Computed values

With DFT-HSE06, we obtain for lutetium at the actinium position in monoclinic AcHO2 (P2_1) (1 in 8) a unit cell dimension a of 4.420 angstrom, a unit-cell edge length b of 4.076 angstrom, a unit cell dimension c of 6.580 angstrom, an average bond length at the dopant site (10 nearest neighbors) of 2.616 angstrom and a change in cell volume per atom of -2.982 %.

With DFT-r2SCAN, we obtain for rhombohedral Y7Sc7Te2Se12 (R3) (far pair) a unit cell dimension a of 10.62 angstrom, a unit cell dimension c of 19.64 angstrom and a shortest Te–Te distance of 6.843 angstrom.

With DFT-PBEsol, we obtain for a (110) film of ScPt (about 14 Å thick) a unit cell dimension a of 3.261 angstrom, a unit-cell edge length b of 4.612 angstrom, a mean nearest-neighbour (NN) spacing of 2.755 angstrom and a distance between the outermost atomic planes of 11.61 angstrom.

With DFT-r2SCAN, we obtain for tetragonal ZrTi2PdO (I4/mcm) a unit cell dimension a of 5.625 angstrom and a unit cell dimension c of 9.265 angstrom.

Calculations on silver at the manganese position in tetragonal MnBi2S4 (I4_1/amd) (1 in 4) with DFT-PBEsol yield a unit cell dimension a of 7.871 angstrom, a unit cell dimension c of 11.12 angstrom, an average bond length at the dopant site (4 nearest neighbors) of 2.492 angstrom and a change in cell volume per atom of 0.439 %.

With DFT-PBEsol, we obtain for trigonal U2PN2 (P-3m1) a unit cell dimension a of 3.735 angstrom and a unit cell dimension c of 6.420 angstrom. When it is measured, a = 3.802 Å (hexagonal La2O3 type).

Calculations on tetragonal Mg2Rh5CoB2 (P4/mbm) with DFT-r2SCAN yield a unit cell dimension a of 9.312 angstrom and a unit cell dimension c of 2.901 angstrom.

Calculations on titanium at the yttrium position in orthorhombic YTaN2 (Pnma) (1 in 8) with DFT-r2SCAN yield a unit cell dimension a of 5.630 angstrom, a unit-cell edge length b of 3.201 angstrom, a unit cell dimension c of 10.90 angstrom, an average bond length at the dopant site (7 nearest neighbors) of 2.363 angstrom and a change in cell volume per atom of -2.085 %.

With DFT-r2SCAN, we obtain for Ru2IrNiAl4 (Pmm2) a unit cell dimension a of 3.005 angstrom, a unit-cell edge length b of 4.144 angstrom, a unit cell dimension c of 8.325 angstrom, a crystal density of 8.986 g/cc, a mean nearest-neighbour (NN) spacing of 2.527 angstrom and an average distance d_avg from Ir to the 14 nearest atoms of 2.738 angstrom.

With r²SCAN+D3(BJ), we obtain for aluminum at the arsenic position (3-fold site) in monoclinic As2Te3 (1 in 12) a unit cell dimension a of 14.66 angstrom, a unit-cell edge length b of 4.005 angstrom, a unit cell dimension c of 10.03 angstrom, an average bond length at the dopant site (3 nearest neighbors) of 2.701 angstrom and a change in cell volume per atom of 0.236 %.

With DFT-r2SCAN, we obtain for hexagonal ZrCo3Si2 (P6/mmm) a unit cell dimension a of 4.964 angstrom and a unit cell dimension c of 3.535 angstrom.

Calculations on rhombohedral Ag4CuS2 (R-3m) with DFT-r2SCAN yield a unit cell dimension a of 4.519 angstrom, a unit cell dimension c of 21.67 angstrom, a crystal density of 7.266 g/cc, a mean nearest-neighbour (NN) spacing of 2.488 angstrom and a minimum interatomic distance of 2.252 angstrom.